Computed values

Calculations on Ge1 N4 Si1 Zn2 (I-4) with DFT-LDA yield a computed E_gap of 2.96 eV.
With LDA (VWN), we obtain for Ta6MoW3 (Amm2) a computed E_gap of 0.00 eV.
With HSE03, we obtain for C4 Ta1 Ti2 W1 (R3m) a computed E_gap of 0.00 eV.
Calculations on Ga3 In1 Se1 Te3 (P3m1) with r2SCAN+D3(BJ) yield a heat of formation of -0.48 eV per atom.
With HSE06 hybrid DFT, we obtain for strontium metatantalate (C2/m) ([100]–[010] shear strain: +3.6%) a computed E_gap of 5.81 eV. Experimentally, unstrained SrTa2O6 (phase not stated) has a band gap of 4.4 eV (powder).
With HSE06 hybrid DFT, we obtain for AlIn3N2PAs (Cm) a density of states within about 0.4 eV of the Fermi energy of 0.070 states/eV per atom and a ΔE_mix vs. Cm In4N2PAs and Cm Al4N2PAs of -45.07 meV/atom.
With DFT-LDA, we obtain for Ge1 S4 Si1 (P21) an electron effective mass m* of 0.79 m₀.
Calculations on Ca1 Ga3 Zn1 (I-4m2) with HSE06 hybrid DFT yield a bulk elastic modulus of 59 GPa.
Calculations on Ga1 In1 Sn2 (P4/mmm) with DFT (PBEsol) yield a cell volume per atom of 24.2 Å³ per atom.
With SCAN+rVV10, we obtain for HP3-silicon(IV) sulfide ([110]–[001] shear strain: +2.25%) a strain energy per atom of 1.465 meV/atom and a stress in shear of 0.865 GPa.
Calculations on Ti4Mo3Ir (Pmmm) with DFT (PBEsol) yield a heat of formation of -0.34 eV per atom.
With r2SCAN meta-GGA, we obtain for zinc-blende strontium monotelluride an E − E_rocksalt of 323.9 meV/atom.
Calculations on CsCl-type rhodium aluminide (biaxial ε∥ = -1%, (111) plane) with HSE06 hybrid DFT yield a computed E_gap of 0.00 eV.
Calculations on K2 Na2 O4 Pb1 (C2/m) with DFT-LDA (remark: doubtful: it includes the strain energy of another functional's geometry) yield a heat of formation of -1.49 eV per atom.
Calculations on Ge1 Nb2 O8 Sr1 (C2/m) ((001) in-plane biaxial strain of -3%, no out-of-plane cell relaxation) with PET-OMAD-S (machine-learned potential) (remark: without LO-TO splitting) yield a highest optical phonon frequency at Γ of 897 cm-1.
With DFT-LDA, we obtain for Cd2 Hg2 Se5 Zn1 (Cm) (biaxial ε∥ = +0.75%, (001) plane) a computed E_gap of 0.00 eV.